Computed values

CaMo0.75Fe0.25O3 in Pnma, random alloy
functional: HSE06
remark: One of its two starts of the spins gave no result, and may have been far lower, so its energies are only upper limits
theoretical energy band gap: 0.8 eV

Ni0.333Ca0.667Nb2O6 in Pbcn, random-alloy phase
functional: HSE06
theoretical energy band gap: 4.7 eV

BaLaGa in P4/nmm
functional: r²SCAN+rVV10
theoretical energy band gap: 0.0 eV

CuTiCoS4 in Fd-3m, random-alloy phase
functional: HSE06
theoretical energy band gap: 0.7 eV